Simulation summary

Calculations on GaIn3As3P subjected to a strain of +2% with HSE with spin-orbit coupling, exact exchange interpolated by composition yield an energy offset of the lowest satellite valley (X or L) of 0.589 eV.